DFT results

Q: What does r2SCAN+U give for Fe1 La1 O6 Sn1 Sr1 (Pc)?
A: The elastic shear modulus is 81 GPa and the Young's modulus (Y) is 209 GPa.

Task: estimate the r2SCAN+rVV10 result for Ba1 Cl3 Cu1 (P2₁/c).
Answer: elastic shear modulus 11 GPa and Young's modulus (Y) 30 GPa

Q: What does DFT-r2SCAN give for the (116) surface of Be2SnGeP4 (I-4)?
A: The specific surface energy is 1.13 J m⁻².

Task: estimate the Boltzmann equation in r2SCAN, with Sc's mass set to 88.9 result for Al4 O11 Sc4 (P1) (temperature: 300, grain: 20, mass of: Sc, mass: 88.9).
Answer: average lattice thermal conductivity at 300 K (BTE, r2SCAN) with the atomic mass of one element changed 8.31 W/mK, maximum directional κ_L at 300 K from the r2SCAN phonon Boltzmann transport equation with one element's mass modified 9.13 W/mK, smallest principal component of the lattice thermal conductivity tensor at 300 K from the Boltzmann transport equation with r²SCAN and a modified mass for one element 7.78 W/mK, r2SCAN-BTE phonon thermal conductivity anisotropy factor (highest/lowest direction) at 300 K after changing the atomic mass of one element 1.17, κ_lat (avg., isotopically pure, 300 K, r2SCAN-BTE, mass of one element modified) 8.31 W/mK and average frequency-normalised phonon broadening at 300 K from Boltzmann transport in r2SCAN with a modified mass for one element 1.58 %

Task: estimate the r2SCAN+DMFT at 600 K with no U on the anions, paramagnetic, from the conductivity under 0.5 eV result for Al1 N3 Sc2 Ti2 (P6₃/mmc) (double counting: following, bands: r2scan, kelvin: 600, wavelength: 633).
Answer: DMFT plasma energy from the partial conductivity sum rule with a cutoff of 0.5 eV 3.26 eV

Task: estimate the r2SCAN with spin-orbit coupling result for Ag2 Al1 In1 Se4 (I-4).
Answer: r²SCAN valence-band split-off gap Δ_so 0.199 eV, VB-edge spin splitting Δ_v from r2SCAN 27 meV, VBM k-linear spin-splitting strength (r2SCAN+SOC) 0.30 eV Å, relative weight of the Rashba component in the r2SCAN valence-band-edge spin texture 0.00 % and r²SCAN VB-edge uniaxial spin fraction 50 %

Q: What does DFT-r2SCAN give for Ga1 N2 Sc1 (Pna2₁)?
A: The Debye sound velocity is 4.01 km/s, the maximum sound velocity over all directions is 7.68 km/s, the lowest elastic wave velocity along any direction is 2.90 km/s, the Z_ac (polycrystalline) is 33.7 MRayl and the Cahill–Watson–Pohl κ_L,min at T = 300 K is 1.19 W/mK.

Q: What does DFT-r2SCAN give for the (010) face of As14 O24 W1 (P1)?
A: The specific surface energy is 0.08 J m⁻².

Q: What does DFT-r2SCAN give for In5 P3 S3 (Cm)?
A: The magnetic moment is 0.00 μB per atom.

Q: What does r2SCAN with the gap of HSE06, with independent particles give for rhombohedral BaTiO3 (R3m)?
A: The largest principal static electronic refractive index n(0) is 2.22 and the WDD single-effective-oscillator energy E_o is 7.9 eV.

Q: What does DFT-r2SCAN give for tetragonal niobyl phosphate?
A: The magnetic moment is 0.00 μB per atom.

Q: What does HSE06, on the structure from r2SCAN+rVV10, of the electrons alone, at long wavelengths give for K1 S2 Sb1 (C2/c)?
A: The birefringence at the HSE06 level is 0.692 and the refractive index n (HSE06) is 2.266.

Task: estimate the DFT-r2SCAN result for Chevrel-phase SmMo₆S₈.
Answer: bulk elastic modulus 94 GPa

Q: What does r2SCAN, for the best-conducting or the mean polarisation give for Be3 Pd2 Rh1 (P4/mmm) (remark: above a zero of ε1 at 1.27 eV that is too damped to count)?
A: The E_pl of the lowest plasmon mode (best-conducting or average polarization) is 16.14 eV.

Task: estimate the r2SCAN+U, from the elastic constants result for CoMnV4O12 (C2/m).
Answer: longitudinal elastic wave velocity of the polycrystalline aggregate 5.41 km/s, v_t (polycrystal) 3.14 km/s and Θ_D (elastic) 442 K

Task: estimate the DFT-r2SCAN result for hollandite-type KRu₄O₈.
Answer: ΔH_f -1.26 eV/atom